Calculated properties

r2SCAN+rVV10 run on chlorinated α-Al2O3(0001), with 5.1 terminal Cl and 5.1 bridging OH per nm², surface O atom (bonded to 2 Al, and to Si of the adsorbate; 2.0 Å below the adsorbate-free surface's top heavy atom) beside the adsorbed product of the step O-H* + SiH(NMe2)3 → O-SiH(NMe2)2* + HNMe2, coverage 0.73 per nm² (remark: the product may have lower forms) finished: smallest bond length d(O–Al) = 1.83 Å, longest O-Al bond distance = 2.21 Å, distance from surface O to the bonded Si atom of the adsorbate = 1.68 Å